{"formula": "SrV10O15", "sg": "Cmce", "case": "+1% uniaxial strain along [010]", "xc": "MACE-MPA-0 (machine-learned potential)", "remark": "doubtful: it relaxed to a cell whose proportions differ from the given one's by over 8%; without LO-TO splitting", "highest Γ-point phonon frequency [cm-1]": 534}
{"formula": "skippenite (Bi2Se2Te)", "sg": "R-3m", "case": "under biaxial strain of +3% in the (11-20) plane", "xc": "rev-vdW-DF2", "remark": "doubtful", "hole effective mass (harmonic mean over directions) [mₑ]": 0.307}
{"formula": "Cd3Sn2Se2Te3", "sg": "C2/m", "xc": "DFT (r2SCAN)", "electronic density of states near the Fermi level (within about 0.2 eV) [states/eV per atom]": 0.109}
{"formula": "Ce2Pd4CuGa3", "sg": "P-4m2", "xc": "mBEEF", "electronic density of states near the Fermi level (within about 0.2 eV) [states/eV per atom]": 0.683, "spin polarisation near the Fermi level [%]": 32.21, "highest spin magnetic moment among all atomic sites [Bohr magnetons]": 0.951}
{"formula": "MnTiVTe4", "sg": "Cm", "xc": "PET-OMat-S (machine-learned potential)", "remark": "not the ground state", "Voigt–Reuss–Hill shear modulus [GPa]": 25.42, "Hill Young's modulus E_H [GPa]": 61.79, "isotropic Poisson ratio (VRH)": 0.215, "longitudinal sound speed in the polycrystalline material [km/s]": 3.310, "speed of sound (shear waves, polycrystal) [km/s]": 1.993, "Debye temperature from elastic constants [K]": 225.6}
{"formula": "Ti3Mo5", "sg": "Im-3m", "xc": "DFT (r2SCAN)", "isotropic Poisson ratio (VRH)": 0.461}
{"formula": "Sc4Ni3In", "sg": "R-3m", "xc": "r2SCAN+rVV10", "electronic density of states near the Fermi level (within about 0.2 eV) [states/eV per atom]": 0.597}
{"formula": "CaIr2In2", "sg": "I4/mmm", "case": "+3% uniaxial deformation along [001]", "xc": "TPSS", "average volume per atom [Å³ per atom]": 21.8}